Computed values

Task: estimate the HSE06 hybrid DFT result for B2NP in P-4m2 (ε_biax = +3% in the (110) plane).
Answer: calculated smallest direct gap 2.192 eV